DFT results

With r2SCAN, we obtain for Ce₂PoO₆ in P3̄m1, #164 a calculated direct band gap with SOC of 1.69 eV.
Calculations on Ni₄GeSi₃ in P2₁/m, #11 with r2SCAN yield a Re ε_r at 633 nm wavelength of 7.3 and an imaginary part of the dielectric constant at a wavelength of 633 nm of 22.
Calculations on Bi₂MnIrO₈ in Cmmm, #65 with r2SCAN+U yield a DOS at E_F with SOC of 0.25 per eV per atom.
Calculations on LuAg(SO₄)₂ in P2₁/m, #11 with r2SCAN yield an energy offset between the first and second valence bands of 0.00 eV.
With r2SCAN+rVV10, we obtain for Rb₂NpI₄Br₂ in C2/m, #12 a d_NN(Np–Br) of 2.74 Å, a d_NN(Np–I) of 3.00 Å and a d_NN(Rb–Br) of 3.47 Å.
Calculations on KTbHgBr6 in P-31c with r2SCAN+rVV10 shifted to the HSE06 gap (remark: 4f levels left out) yield an optical absorption edge at 1 μm⁻¹ (direct transitions only) of 3.51 eV, a calculated absorption onset relative to the band gap of 0.05 eV, an optical absorption edge at 10 μm⁻¹ (direct transitions only) of 4.06 eV, a direct absorption coefficient at 589 nm of 0.00 per μm and an ideal solar cell efficiency for a 0.5 μm thick absorber with direct absorption only of 1.2 %.
Calculations on Ba₆PSe₂I₃ in C2/m, #12 with HSE06 yield a calculated energy gap of 0.00 eV.
With r2SCAN+rVV10, we obtain for CsAgCeCl₆ in P3̄1c, #163 a principal EFG component V_zz at the Cl site of -4.34 ×10²¹ V/m², an EFG asymmetry parameter η at the Cl site of 0.10, a modulus of the chlorine nuclear quadrupole coupling e²Qq/h of 8.58 MHz and a highest nuclear quadrupole resonance frequency of chlorine of 4.30 MHz.
With r2SCAN+rVV10, we obtain for AsOF in Cc an electron effective mass m* of 0.93 m₀.
With r2SCAN+rVV10, we obtain for K₃TlTh₂Se₆ in C2/m, #12 an occupation n_5f per Th atom of 0.6, a centroid of the occupied Th 5f PDOS (E_VBM = 0) of -1.65 eV, an occupation n_4p per Se atom of 4.7 and a centroid of the occupied Se 4p PDOS (E_VBM = 0) of -2.08 eV.
With r2SCAN, we obtain for Ir₅Sn₆Bi in I4mm, #107 a Re ε_r at 633 nm wavelength of 11 and an imaginary part of the dielectric constant at a wavelength of 633 nm of 23.
With r2SCAN, we obtain for LaNi₃Al₂ in P6/mmm, #191 an average partial charge on lanthanum by Bader partitioning of 1.40 e, an average partial charge on nickel by Bader partitioning of -1.43 e and an average partial charge on aluminum by Bader partitioning of 1.45 e.
With r2SCAN, we obtain for Ca₅Al₆O₁₄ in Cmc2₁, #36 a K/G of 2.26, a speed of sound (longitudinal) of 7.64 km/s, a transverse acoustic velocity of 4.03 km/s, a Debye sound velocity v_D of 4.50 km/s, a Debye temperature T_D of 574 K and a lower limit of lattice thermal conductivity of 1.6 W/(m K).
With r2SCAN, we obtain for HfZrCo2Zn in Imm2 a net spin moment of 0.00 μB/atom.
With r2SCAN+U, we obtain for Ba₃MgU₂O₉ in P3̄m1, #164 a calculated energy gap of 2.62 eV.
With r2SCAN, we obtain for La2Sn in I4/mmm an unscreened free-carrier plasma energy ħω_p of 2.06 eV, a lowest-energy plasmon of 9.60 eV, a solar absorptance at zero transmittance of 44 %, a daylight transmission at 10 nm thickness of 21 % and an average imaginary part of the interband relative permittivity (800–2500 nm) of 35.